Calculated properties

compound; space group; case; functional; result
Hf8C5; R-3m, no. 166; -; DFT-LDA; density of states within about 0.4 eV of the Fermi level 0.412 states/eV per atom
cubic cobalt hexafluorozirconate; Fm-3m, no. 225; point defect Ta_Zr, 1-in-4 replacement; DFT (PBEsol); "density of states within about 0.4 eV of the Fermi level 0.455 states/eV per atom; spin polarisation near the Fermi level -99.99 %; net spin moment of the cell 11 μB; largest spin moment on one atom 2.475 μB"
ScTaMo4; F-43m, no. 216; point defect W_Mo, W doping level: 6.25%; revPBE; density of states within about 0.4 eV of the Fermi level 0.566 states/eV per atom
BePbAs2; R3m, no. 160; -; DFT (PBE); density of states within about 0.4 eV of the Fermi level 0.146 states/eV per atom
α-titanium trichloride; -; point defect Sn_Ti, Sn doping level: 12.5%; rev-vdW-DF2; "density of states within about 0.4 eV of the Fermi level 0.542 states/eV per atom; spin polarisation near the Fermi level 86.91 %; net spin moment of the cell 6 μB; largest spin moment on one atom 0.815 μB"
RuNiAl2; P4/mmm, no. 123; -; revPBE; density of states within about 0.4 eV of the Fermi level 0.369 states/eV per atom
MgCuAl2; Cmcm; neutral Al interstitial, 32-atom cell; r²SCAN+rVV10; density of states within about 0.4 eV of the Fermi level 0.239 states/eV per atom
MgHf; R-3m, no. 166; neutral point defect V_Mg, 32-atom simulation cell; LAK; density of states within about 0.4 eV of the Fermi level 0.737 states/eV per atom